First-principles data

Ni2IrTa [P4/mmm] | AM05 | volume per atom: 12.9 Å3/atom
ordered Zr0.5Ti0.5Si [Pmm2], P = 9 GPa | DFT-r2SCAN | volume per atom: 15.2 Å3/atom
FeMn3B3C [Pm], +0.8% equibiaxial strain in (001) | PET-OMat-S (machine-learned potential) | elastic strain energy: 1.354 meV per atom | ⟨σ∥⟩ (tension positive): 3.231 GPa
B4BiAsSb2 [Amm2] | DFT-PBEsol | ΔEf: 0.44 eV atom⁻¹
Cr5Ga2C3 [R-3m] | MACE-MPA-0 (machine-learned potential) | lowest zone-centre optic mode frequency (negative when imaginary): 60.06 cm⁻¹
Ba3MnBi2O9 [P-3m1] | TM | net magnetization: 0.21 μ_B/atom
GeAsS3 [C2/m] | rev-vdW-DF2 | directionally averaged hole effective mass (harmonic mean): 1.163 m0 | optical transition energy (median): 3.718 eV
Sn2LaBaO6 [P4/mmm] | DFT-PBEsol | ΔEf: -2.28 eV atom⁻¹
CoAl7MoW2 [Cm] | DFT-HSE06 | calculated bandgap: 0.00 eV
Ca3FeNb2O9 [P-3m1] | MS-B86bl | net magnetization: 0.27 μ_B/atom
Cd3BeZn2Se6 [P3m1] | LMBJ | directionally averaged hole effective mass (harmonic mean): 0.545 m0
MnFe2Ni8 [C2/m], +2.4% uniaxial strain along [100] | DFT-PBEsol | first-shell Fe bond distance (max.): 2.545 Å | mean transverse strain ε_trans: -0.739 %
Al8Ni2Rh4PtIr [Imm2], -1.5% uniaxial strain parallel to [001] | DFT-r2SCAN | volume per atom: 13.0 Å3/atom
BiIn2LaSe4 [P2/m], -1.2% equibiaxial strain in (010) | DFT-PBEsol | reflectance at 589 nm: 47.81 % | real part of the complex refractive index at 589 nm: 3.905 | extinction coefficient at 589 nm: 2.424 | real part of the complex refractive index at 193 nm: 0.929 | extinction coefficient at 193 nm: 1.917
Ge5Se7 [C2/m] | DFT-r2SCAN | minimum first-shell distance around Ge: 2.513 Å | first-shell Ge bond distance (max.): 3.324 Å
Ni3PdTi2ZrP4 [Pm] | CHGNet 0.3.0 (machine-learned potential) | volume per atom: 14.4 Å3/atom
ZrSeTe [P3m1], +2.4% (0001) biaxial strain, out-of-plane dimension fixed | rev-vdW-DF2 | density of electronic states g(E) within roughly 0.2 eV on either side of the Fermi level: 0.240 states/eV per atom | elastic strain energy: 10.31 meV per atom | ⟨σ∥⟩ (tension positive): 2.309 GPa
Ni5Zn [Cmmm] | SevenNet-0 (machine-learned potential) | ΔEf: -0.08 eV atom⁻¹
Sn3Pb2CdTe5Se [Cm] | DFT-PBEsol | ΔEf: -0.32 eV atom⁻¹
AgCNSe [Pnnm], on the lattice of AgCNS | DFT-r2SCAN | directionally averaged hole effective mass (harmonic mean): 0.700 m0 | optical transition energy (median): 6.154 eV
Mg4ZnS4Se [P1] | PET-OMat-S (machine-learned potential) | ΔEf: -1.26 eV atom⁻¹
CsYCl2Br2 [R3m] | DFT-r2SCAN | volume per atom: 34.5 Å3/atom
ZnMg3Cu4Au [Fmm2] | DFT-r2SCAN | a-axis length: 3.752 Å | lattice constant b: 12.03 Å | length of lattice vector c: 11.72 Å | ρ_calc: 7.400 g/cc | nearest-neighbor distance averaged over all atoms: 2.613 Å
silver niobate [C2/m] | DFT-r2SCAN | strong-absorption onset (α = 10 μm⁻¹): 3.091 eV | reflectance at 589 nm: 18.71 % | real part of the complex refractive index at 589 nm: 2.524 | extinction coefficient at 589 nm: 0.000 | real part of the complex refractive index at 193 nm: 2.040 | extinction coefficient at 193 nm: 1.129